{"compound": "Ir5Pt", "space_group": "Cmmm", "system": "(100)-oriented surface, 7.7 Å thick film", "method": "HSEsol", "remark": "doubtful: it includes the strain energy of another functional's geometry", "surface energy [J/m²]": 3.48}